First-principles data

the reaction H2* + Cl* → HCl* + H* on Al-terminated θ-CuAl2(001) by harmonic transition-state theory on optB88-vdW//rev-vdW-DF2 (remark: the same calculation in rev-vdW-DF2 missed its lab check on barriers) => log10 of the forward rate coefficient in s⁻¹ per surface site at 200 °C, for unit coverages of the reactants -6.1, log10 of the forward rate coefficient in s⁻¹ per surface site at 300 °C, for unit coverages of the reactants -3.4, log10 of the forward rate coefficient in s⁻¹ per surface site at 400 °C, for unit coverages of the reactants -1.5, log10 k$_{b}$ (s⁻¹ per site, unit coverages) at 300 °C 11.2
antipolar orthorhombic ZrO$_{2}$ (Pbca) with 6.25% N substitution on the anion sublattice and 3.12% compensating vacancies on the O sublattice, no applied stress or strain, modeled with a Zr$_{32}$O$_{58}$N$_{4}$ cell by r2SCAN+rVV10 => average volume per cation 33.82 Å^3